DFT results

When I41/amd Sn(100) on R-3m GeSb2Te4(0001) is calculated with r2SCAN+rVV10 with HSE06 band edges (remark: this method failed a lab check: a barrier's change between two metals on one substrate), the electron barrier is -0.10 eV and the hole barrier is 0.22 eV.

When Al5Ba4 [#194] is calculated with r²SCAN, the resistivity times mean free path along worst axis is 80.0 ×10⁻¹⁶ Ω m² and the spin polarisation of current is 21 %.

When SrCu2O2(100) deposited on HfO2(010) [Pbca] is calculated with r2SCAN+rVV10 with HSE06 band edges, the valence offset (film less substrate) is 1.55 eV and the conduction offset (film less substrate) is -1.35 eV.

When the point defect Tb_Mg in modified spinel Mg2SiO4 (crystallographic site 4e at (0, 0.25, 0.03), synthesis conditions most favoring the defect) is calculated with r2SCAN with HSE06 band edges (remark: further charges may be stable), the formation energy with Fermi level at valence band top (charge +1) is -2.22 eV and the formation energy with Fermi level at valence band top (charge -1) is 10.28 eV.

When Al5C3N(0001) contacted by NbAs(001) is calculated with r2SCAN+rVV10 with HSE06 band edges (remark: this method failed a lab check: a barrier's change between two metals on one substrate), the electron barrier is 1.61 eV and the hole barrier is 0.69 eV.

We ran r²SCAN on Ga3In8 [#12] and found that its energy above hull is 66 meV/atom.

When Sc2Ce2Si2O [#139] is calculated with r²SCAN, the states at Fermi level is 0.51 per eV per atom and the unenhanced Sommerfeld coefficient is 8.47 mJ/(mol K²).

We ran r²SCAN on LaOs2B2 [Fddd] and found that its field gradient's asymmetry (La) is 0.28, its field gradient Vzz (Os) is 38.0 ×10²¹ V/m² and its field gradient's asymmetry (Os) is 0.44.

We ran r²SCAN on SrAgS2O8 [#2] and found that its rms displacement along one axis at 298 K (Ag) is 0.099 Å, its rms displacement along one axis at 298 K (Sr) is 0.113 Å, its rms displacement along one axis at 298 K (S) is 0.090 Å and its rms displacement along one axis at 298 K (O) is 0.119 Å.

When Ir-193 Mossbauer data on IrIn3Na3O8 [#166] is calculated with r²SCAN, the quadrupole splitting (Ir) is 6.22 mm/s, the field gradient Vzz (Ir) is 40.3 ×10²¹ V/m² and the field gradient's asymmetry (Ir) is 0.00.

When the point defect V_Hg in ZnCdHg2S4 [#121] is calculated with r2SCAN with HSE06 band edges, the transition level above valence band (0/-2) is 0.68 eV and the transition level below conduction band (0/-2) is 0.68 eV.

When CuMn2Ti3 [#123] is calculated with r2SCAN with spin–orbit coupling, the magnetic anisotropy constant is -0.11 MJ/m³ and the magnetic anisotropy energy is -0.031 meV per magnetic atom.